crystal	case	functional	remark	ΔBE (O 1s, same atom, with defect minus without) [eV]
amorphous Al2O3 film on amorphous In3GaZn2O8	O atom (bonded to 1 Al at 1.86 Å and 2 In at 2.02 to 2.15 Å; 4.6 Å from the defect's centre; 0.6 Å into the amorphous In3GaZn2O8 from the interface) at an O vacancy (charge 0; 1.2 Å into the amorphous Al2O3 from the interface) in a stack	r2SCAN ΔSCF on HSE06 geometries	atoms' shifts narrowly missed their lab check; one small model of the interface	-0.02